Calculated properties

1. U2IrC2 [I4/mmm], neutral H interstitial, 25-atom cell: optB86b-vdW average DOS within approximately ±0.4 eV of the Fermi level 1.527 states/eV per atom, near-E_F spin polarization 39.55 %, net spin magnetization integrated over the cell 8.161 μ_B, maximum site-projected spin moment 0.977 μ_B
2. As3 B2 In3 P2 [Cm], Sb at the P position (3-fold site), 1-in-6 replacement: r²SCAN average DOS within approximately ±0.4 eV of the Fermi level 0.029 states/eV per atom